Simulation summary

Compound & Theory & Remark & Γ_hop per path in the easiest direction at 25 °C [s⁻¹] & Γ_hop per path in the easiest direction at 100 °C [s⁻¹] & Γ_hop per path in the easiest direction at 250 °C [s⁻¹] & Γ_hop per path in the easiest direction at 400 °C [s⁻¹] \\
\hline
single Co adatom on the Ta_0.75Al_0.25 top layer of Ta(110) & transition-state theory on PBEsol with r²SCAN+rVV10's prefactor & not checked against measurements; the added element's arrangement is assumed & 0.0012 & 1.8 & 6900 & 680000 \\
one Cu adatom on Cu(100) with substitutional Ti at x = 0.25 in the first atomic layer & transition-state theory on PBEsol & not checked against measurements; the added element's arrangement is assumed & 35 & 6100 & 2.2e+06 & 5.8e+07 \\
single Mo adatom on the Ru_0.75Sb_0.25 top layer of Ru(0001) & transition-state theory on r²SCAN+rVV10 with PBEsol's prefactor & not checked against measurements; the program warned about an electronic state; the slab's magnetism may be an artefact; the added element's arrangement is assumed & 5.7e-07 & 0.0033 & 65 & 16000 \\
single silver atom on the (0001) face of titanium & transition-state theory on RPBE with PBEsol's prefactor & the same calculation in r2SCAN+rVV10 missed its lab check on barriers; only a scale, as the barrier is under 3 kT & 4.6e+11 & 5.9e+11 & 7.9e+11 & 9.3e+11 \\